Simulation summary

crystal  symmetry  system  experiment  method  remark  result
NbMoPd  P4/nmm  +1% biaxial strain in the (001) plane  -  PBEsol  -  minimum optical phonon frequency ω_min at the Γ point (imaginary modes negative) 100.9 cm^-1
ordered Zr0.5Hf0.5S1.5Te0.5  P3m1  -  -  vdW-DF2  -  near-Fermi-level density of states (DOS, window half-width ≈ 0.2 eV) 0.257 states/eV per atom
La2PtGe3  Imm2  on the lattice of La2PtSi3  -  HSE06  -  near-Fermi-level density of states (DOS, window half-width ≈ 0.2 eV) 0.356 states/eV per atom
GdSc5TeO12  P1  -  -  HSE06  -  calculated electronic band gap 5.32 eV
Y3PdAg2  P4/mmm  -  -  r²SCAN-L  -  near-Fermi-level density of states (DOS, window half-width ≈ 0.2 eV) 0.725 states/eV per atom
delafossite YCuO2  R-3m  +2% biaxial strain in the (11-20) plane, other dimensions held  -  PBEsol  without LO-TO splitting  highest phonon wavenumber at q = 0 (without LO–TO splitting) 633 cm^-1
InGa4P4Sb  R3m  +2.25% shear strain between [11-20] and [1-100]  -  HSE06  -  calculated electronic band gap 0.49 eV
Y3Co2Ga  P4/mmm  -  -  LDA  doubtful  near-E_F spin polarization 2.11 %
Mg2CdZn3S6  P3m1  -  -  mTASK  doubtful  m_h* (harmonic average over directions) 0.671 m_e
K4Pd2TeSe3  Cm  -  -  r2SCAN  -  density ρ 4.266 g/cc; average distance from each atom to its closest neighbor 2.860 Å; cell parameter a 8.492 Å; cell length b 9.852 Å; unit cell dimension c 7.664 Å; angle β between the conventional lattice vectors a and c 117.0 deg
BaAgZn2  Fm-3m  -  -  optB88-vdW  -  near-Fermi-level density of states (DOS, window half-width ≈ 0.2 eV) 0.843 states/eV per atom; average Fermi velocity 4.394 10⁵ m/s
Hf2SnS6  P-3m1  at 1.5 GPa  -  SCAN+rVV10  -  calculated direct gap E_g,dir 1.974 eV
Cu2HgPbSSe3  Cm  on the lattice of Cu2HgGeSSe3  -  LDA  -  near-Fermi-level density of states (DOS, window half-width ≈ 0.2 eV) 0.179 states/eV per atom
ordered Sc0.25Ga0.25Al0.5N  P3m1  -  -  LDA  -  calculated electronic band gap 2.92 eV
Sr2MgI6  C2/m  -  -  r2SCAN  -  conduction-band effective mass 0.41 m_e
scheelite-type YVO4  I41/a  -3% biaxial strain in the (100) plane, other dimensions held  unstrained YVO4 (tetragonal, I41/amd): refractive index 2.1 (single crystal, average index)  r2SCAN  -  minimum optical phonon frequency ω_min at the Γ point (imaginary modes negative) 157.9 cm^-1; orientationally averaged electronic relative permittivity ε_r,∞ 4.745; n_∞ (orientational average) 2.178
InNi2Sn  P4/mmm  on the lattice of PdNi2Sn  -  LDA (VWN)  -  net magnetic moment μ 0.00 μB/atom
β-SrCN2  R-3m  -  -  r2SCAN  -  B_0 63 GPa
RbMg4P2As  P4/mmm  +3.6% uniaxial strain along [100], other dimensions held  -  PBEsol  -  calculated direct gap E_g,dir 1.251 eV
Cu3Ag  I4/mmm  -  -  optB88-vdW  -  volume 13.4 Å³/atom
ordered Li0.5Na0.5NbS3  Pmm2  -  -  vdW-DF3-opt2  -  volume 24.4 Å³/atom
K2NaAu3C6  C2/m  -  -  r2SCAN  -  E_form 0.10 eV per atom
LiTaIrAl  F-43m  -  -  r2SCAN  -  volume 14.4 Å³/atom
AlCu3  Pmmm  -  -  LDA  -  volume 11.6 Å³/atom
ordered FeCo2Al0.5Ga0.5C  I4/mmm  -  -  LDA  doubtful: it includes the strain energy of another functional's geometry  E_form -0.22 eV per atom
ZnRuAs  P-62m  -  -  r2SCAN  -  density ρ 8.985 g/cc; average distance from each atom to its closest neighbor 2.525 Å; cell parameter a 6.592 Å; unit cell dimension c 3.556 Å; Zn-site bond length averaged over the 11 nearest neighbours 2.801 Å
ordered Sn0.25Si0.25Ge0.5  P3m1  -  -  r2SCAN  -  cell parameter a 4.109 Å; unit cell dimension c 6.821 Å; density ρ 4.861 g/cc; average distance from each atom to its closest neighbor 2.499 Å; minimum first-shell distance around Ge 2.467 Å; longest Ge bond length in the first coordination shell 2.575 Å
BaZnO2  Cmcm  +2% biaxial strain in the (010) plane  -  PBEsol+D3(BJ)  -  ΔE vs. the undeformed cell 6.626 meV atom⁻¹; average in-plane stress (tensile positive) 3.483 GPa
Lu2PtAl3  R-3m  on the lattice of La2PtAl3  -  r2SCAN  -  bulk resistivity at room temperature 38.5 μΩ·cm
CsClF6  R-3m  -2% uniaxial strain along [11-20]  -  PET-MAD-S 1.6+D3(BJ) (machine-learned potential)  -  volume 17.0 Å³/atom
NaIrTe2  P63/mmc  -1.5% biaxial strain in the (0001) plane  -  PET-OMat-S (machine-learned potential)  -  ΔE vs. the undeformed cell 3.878 meV atom⁻¹; average in-plane stress (tensile positive) -1.544 GPa
Nb3N2  R-3c  -  -  HSE06  -  minimum optical phonon frequency ω_min at the Γ point (imaginary modes negative) 169.6 cm^-1